Computed values

crystal & space group & functional & result \\
\hline
beta-Ge3N4 & P63/m & DFT (r2SCAN) & volume 12.4 A^3/atom \\
TaVTe8 & P422 & TPSS & magnetic moment per atom 0.07 Bohr magnetons per atom \\